HISS predicts that a silicon-for-carbon substitution (site 2 of 3) in C3 N4 Zr7 (No. 8) (1 in 9) has a DOS near EF (about ±0.4 eV) of 0.189 states/eV per atom.
hybrid DFT (HSE06) gives a neutral missing strontium atom (next to 4 Ga and 3 Zn) in Ga1 Sr4 Zn3 (No. 25) (32-atom cell) a DOS near EF (about ±0.4 eV) of 0.659 states/eV per atom.
DFT (PBEsol) gives Al substituting for Ga in Ir2InGa (P4/mmm) (1 in 8) a DOS near EF (about ±0.4 eV) of 0.330 states/eV per atom.
DFT (PBEsol) gives a neutral missing silver atom in Ag2 Ba2 Sr1 (No. 127) (30-atom cell) a DOS near EF (about ±0.4 eV) of 0.803 states/eV per atom.
DFT (r2SCAN) gives YAuAgAl (F-43m) a DOS near EF (about ±0.4 eV) of 0.355 states/eV per atom.
DFT (r2SCAN) gives In3 Ir1 Pd1 Ti3 (No. 174) a DOS near EF (about ±0.4 eV) of 0.705 states/eV per atom.
DFT (r2SCAN) predicts that an indium-for-niobium substitution in L12 NbRu3 (1 in 8) has a DOS near EF (about ±0.4 eV) of 1.104 states/eV per atom.
HISS gives Mg5 Pt1 Rh2 (No. 55) a DOS near EF (about ±0.4 eV) of 0.298 states/eV per atom.
DFT (PBEsol) gives a neutral Al-on-Ni antisite in ScHf2NiCu2Al3 (Amm2) (36-atom cell) a DOS near EF (about ±0.4 eV) of 0.559 states/eV per atom.
DFT (r2SCAN) predicts that a neutral In-on-Pd antisite in HfPd2In (P4/mmm) (32-atom cell) has a DOS near EF (about ±0.4 eV) of 0.396 states/eV per atom.
r²SCAN+SOC predicts that Nb24Te7Br (Pmmm) (middle pair) has a DOS near EF (about ±0.4 eV) of 0.527 states/eV per atom.
vdW-DF-cx gives a neutral missing molybdenum atom (site 1 of 3) in Mo3 Se5 Te3 Ti1 (No. 1) (24-atom cell) a DOS near EF (about ±0.4 eV) of 0.673 states/eV per atom.